According to harmonic transition-state theory on rev-vdW-DF2, the reaction Ru(CH2CHCHCH2)(PhEt)* + O* → Ru(CH2CHCHCH2)* + cyclo[C(CH2CH3)(O)CHCHCHCHCH]* on Ru(0001) precovered with 7.5 O per nm² (1.59 nm² cell, PhEt: ethylbenzene) (remark: this method missed its lab check on clean surfaces' barriers; an adsorbate's ring lies on the surface, and has nearly left its metal; an adsorbed state may be short-lived; the barrier may be far too high, as the path may not begin at the reactant's lowest pose; the barrier may be too low, as DFT didn't follow the whole path; DFT didn't follow the whole path; may be too fast, as any rise to the separated fragments isn't counted) has a common logarithm of the rate constant of the forward reaction in s⁻¹ per site, at 200 °C and unit coverages of -4.6, a common logarithm of the rate constant of the forward reaction in s⁻¹ per site, at 300 °C and unit coverages of -1.5 and a common logarithm of the rate constant of the forward reaction in s⁻¹ per site, at 400 °C and unit coverages of 0.6.